{"formula": "N3ZnZr6", "sg": "#11", "xc": "r²SCAN", "C46 [GPa]": -1.4}
{"formula": "AgCu2Y3", "sg": "#123", "xc": "r²SCAN", "C11 [GPa]": 118, "C12 [GPa]": 50.0, "C13 [GPa]": 53.4, "C33 [GPa]": 117, "C44 [GPa]": 36.0, "C66 [GPa]": 35.2}
{"formula": "SeTaTi", "sg": "#129", "xc": "r2SCAN+rVV10", "C11 [GPa]": 221, "C12 [GPa]": 79.4, "C13 [GPa]": 29.5, "C33 [GPa]": 66.2, "C44 [GPa]": 28.3, "C66 [GPa]": 103}
{"formula": "Ba3PtS2", "sg": "#71", "xc": "r2SCAN+rVV10", "C44 [GPa]": 17.4, "C55 [GPa]": 42.0, "C66 [GPa]": 16.8}